Simulation summary

Crystal & Symmetry & Case & Theory & Result \\
\hline
NaAgF2 & C2/m & (100) surface, 10.9 Å film & DFT (LDA) & calculated Eg (direct) 2.268 eV \\
(101) Ir2WTi3 surface & P4/mmm, tetragonal & 8.8 Å thin film & optPBE-vdW & E_vac − EF 4.36 eV \\